Computed values

[DFT (PBEsol)] Ca2PdSe in R-3m: VRH shear modulus G = 24.60 GPa, Hill-averaged Young's modulus = 63.21 GPa, elastic stiffness coefficient c11 = 78.71 GPa, elastic stiffness coefficient c12 = 27.94 GPa, elastic stiffness coefficient c13 = 37.11 GPa